Calculated properties

[PBE] LuZrPt4 (C2/m): DOS near EF (about ±0.4 eV) = 0.687 states/eV per atom
[GFN1-xTB (tight binding)] Nb1 S8 W3 (Pmm2, orthorhombic), neutral V_S defect (site 3 of 4), 24-atom supercell: DOS near EF (about ±0.4 eV) = 0.197 states/eV per atom
[PBEsol] B1 ZrN, B_N defect, 25% B-doped: DOS near EF (about ±0.4 eV) = 0.294 states/eV per atom
[rev-vdW-DF2] S1 Si1 Th1 (I4/mmm, tetragonal), P_S defect, 1-in-10 replacement: DOS near EF (about ±0.4 eV) = 0.224 states/eV per atom
[LAK] fluorite-type PtAl2 (Fm-3m): DOS near EF (about ±0.4 eV) = 0.370 states/eV per atom
[PBE] Ga1 In2 Te3 (P3̄m1, trigonal), Si_Ga defect, 1-in-4 replacement: DOS near EF (about ±0.4 eV) = 0.452 states/eV per atom
[PBE] Mo2C (Pbcn): DOS near EF (about ±0.4 eV) = 0.589 states/eV per atom
[PBEsol] Hf2 N4 Ti1 Zr1 (P2/m, monoclinic), neutral V_Ti defect, 32-atom supercell: DOS near EF (about ±0.4 eV) = 0.297 states/eV per atom
[LDA] Pt2Mo-type VNi2 (Immm): DOS near EF (about ±0.4 eV) = 0.812 states/eV per atom
[PBE] Au4 In7 Sn1 (P4̄3m, cubic): DOS near EF (about ±0.4 eV) = 0.361 states/eV per atom
[r²SCAN] Hf2Zr2C3 (R3m), neutral Hf vacancy (site 1 of 2), 28-atom cell: DOS near EF (about ±0.4 eV) = 0.486 states/eV per atom
[PBE] Al5 As2 Ga1 N4 (P3m1, trigonal), O_N defect (site 1 of 4), 1-in-16 replacement: DOS near EF (about ±0.4 eV) = 0.148 states/eV per atom